Formula  Symmetry  Case  Functional  Remark  Result
ZrTaNb$_{2}$N$_{4}$  P$\bar{6}$m2  neutral zirconium-on-niobium antisite (Zr$_{Nb}$), 32-atom supercell, elemental reference states  r2SCAN meta-GGA  -  formation energy -1.13 eV
orthorhombic SZO(001) slab  Pnma  5.8 Å thin film  DFT (PBEsol)  -  E$_{vac}$ − E$_{VBM}$ 5.39 eV
ordered PdTe$_{0.25}$S$_{1.75}$  R3  -  DFT (PBEsol)  doubtful: it includes the strain energy of another functional's geometry  heat of formation -0.27 eV per atom
ordered Sn$_{0.5}$Ge$_{0.5}$(0001) slab  R$\bar{3}$m  21.2 Å film with H-terminated surfaces  rVV10  -  work function Φ 4.69 eV